{"compound": "Ba2H3F", "space_group": "Pmc21", "method": "r2SCAN meta-GGA", "Vzz at the F nucleus [×10²¹ V/m²]": -0.99, "F-site field-gradient asymmetry parameter": 0.31}
{"compound": "Au4 Bi1 Sn3 Sr2", "space_group": "P-4m2", "method": "r2SCAN meta-GGA", "ε′(633 nm)": -5.0, "imaginary part of the dielectric constant at a wavelength of 633 nm": 15}
{"compound": "Ga1 K4 O8 Sc3", "space_group": "R-3m", "method": "r2SCAN shifted to the HSE06 gap", "refractive index at 589 nm (E ⊥ c)": 1.92, "refractive index n in the crystallographic c direction at λ = 589 nm": 1.83}
{"compound": "Al3 Sn1 Sr2", "space_group": "R-3m", "method": "r2SCAN meta-GGA", "N(EF) with SOC [per eV per atom]": 0.43}
{"compound": "CoRh2", "space_group": "P-3m1", "method": "r2SCAN meta-GGA", "first-neighbor distance r(Co–Co) [Å]": 2.47, "nearest-neighbour bond length d(Co–Rh) [Å]": 2.58, "first-neighbor distance r(Rh–Rh) [Å]": 2.65}
{"compound": "C15H13NiS4", "space_group": "P-1", "method": "r2SCAN+rVV10", "average volume per atom [Å³/atom]": 10.7}
{"compound": "ordered BaTe0.25Se0.75", "space_group": "Pmmm", "method": "r2SCAN+rVV10", "theoretical direct band gap with SOC [eV]": 1.92}
{"compound": "Rh5 Ti1 Zr2", "space_group": "Pbam", "method": "r2SCAN meta-GGA", "DOS at the Fermi level [per eV per atom]": 0.45}